First-principles data

r²SCAN+rVV10 predicts that polar orthorhombic (Pca21) HfO2 with Zr on 25% of the cation sites, with the dopants filling adjacent cation planes in turn, normal to the polar phase's c axis (stress-free, Hf24Zr8O64 cell, uniform polarization reversal with the polar and spacer layers swapping roles) (remark: another path to the same state is lower) has a saddle-point volume per cation site of 35.47 Å^3 and a calculated band gap (at the transition state) of 5.24 eV.